When inward hopping of N at the Rh (100) facet (most weakly bound atom of a 5.2 atoms/nm² N adlayer (3 per cell), the rest remaining adsorbed, from its most stable subsurface site within 2.15 Å of the surface to its most stable site at a depth of 2.15–4.3 Å) is calculated with rev-vdW-DF2 + harmonic transition-state theory (remark: not checked against measurements), the base-10 logarithm of the rate constant in s⁻¹ at 200 °C is -7.2, the base-10 logarithm of the rate constant in s⁻¹ at 300 °C is -3.6 and the base-10 logarithm of the rate constant in s⁻¹ at 400 °C is -1.1. We ran rev-vdW-DF2 + harmonic transition-state theory on inward hopping of O at the Ru (101̄1) facet (most weakly bound atom of a 10.6 atoms/nm² O adlayer (7 per cell), the rest remaining adsorbed, from its most stable subsurface site within 2.15 Å of the surface to its most stable site at a depth of 2.15–4.3 Å) (remark: not checked against measurements; a host atom moved far off its site) and found that its base-10 logarithm of the rate constant in s⁻¹ at 200 °C is -8.6, its base-10 logarithm of the rate constant in s⁻¹ at 300 °C is -4.8 and its base-10 logarithm of the rate constant in s⁻¹ at 400 °C is -2.2. We ran rev-vdW-DF2 + harmonic transition-state theory on N migration (outward) at IrSi(011) (Si termination) (axes b < a < c, the most weakly bound atom of an adsorbed layer of 5.1 N atoms/nm² (4 per cell), with the others left on the surface, from its most stable site 2.15 to 4.3 Å deep to that up to 2.15 Å deep) (remark: not checked against measurements; the layer reconstructs the surface, and other reconstructions may be lower; a whole plane shifted sideways, so it may depend on the slab's size) and found that its base-10 logarithm of the rate constant in s⁻¹ at 200 °C is -5.8, its base-10 logarithm of the rate constant in s⁻¹ at 300 °C is -2.5 and its base-10 logarithm of the rate constant in s⁻¹ at 400 °C is -0.2. When C diffusion into the Al-terminated NiAl(100) surface (1.5 × 10¹⁴ C atoms/cm², from the preferred adsorption site to the preferred site up to 2.15 Å below the surface) is calculated with r²SCAN+rVV10 + harmonic transition-state theory on rescaled rev-vdW-DF2 geometries and vibrations (remark: not checked against measurements; the saddle leads to a state with a displaced host atom), the base-10 logarithm of the rate constant in s⁻¹ at 200 °C is -13.4, the base-10 logarithm of the rate constant in s⁻¹ at 300 °C is -8.7 and the base-10 logarithm of the rate constant in s⁻¹ at 400 °C is -5.4. When the reaction Nb-O + H2S → Nb-SH + H-O of one molecule with one Nb-O bond in amorphous Nb2O5 (at one 1.94 Å bond picked as typical, with the attacked Nb bonded to 7 O, and the leaving O to 2 Nb at an angle of 166° to the bond) is calculated with transition-state theory on r²SCAN+rVV10 (remark: not checked against measurements; a learned potential made the glass; other bonds change too; may be several orders of magnitude too high; the search is unsure in glasses with a metal; the attacked bond doesn't fully break; no tunnelling or back reaction), the log10 rate coefficient (s⁻¹, molecule already at the bond, 25 °C) is 8.4 and the log₁₀ k_eff (effective rate per bond in s⁻¹, equilibrium with 1 bar gas, 25 °C) is -8.5. We ran rev-vdW-DF2 + harmonic transition-state theory on N diffusion toward the surface at the Si-terminated (021) face of C49-phase TiSi₂ (axes a < c < b, 1.2 N atoms/nm², from its most stable site 2.37 to 4.73 Å deep to that up to 2.37 Å deep) (remark: not checked against measurements; the real surface would probably be partly covered by its own adatoms) and found that its base-10 logarithm of the rate constant in s⁻¹ at 200 °C is 1.8, its base-10 logarithm of the rate constant in s⁻¹ at 300 °C is 3.8 and its base-10 logarithm of the rate constant in s⁻¹ at 400 °C is 5.1.